formula	space group	case	functional	magnetic moment of Fe in the lowest-energy state [μB]
TiC	Fm-3m	Fe migration by the vacancy mechanism, on C's site, paired with a vacancy of C	optB86b-vdW on r2SCAN geometries	0.25